DFT results

ordered Ag5Te2Se0.5S0.5 (space group C2); WC (remark: doubtful: it includes the strain energy of another functional's geometry); energy of mixing ΔE_mix (reference states: Ag5Te2Se and Ag5Te2S, both in space group C2/c): -0.030 meV per atom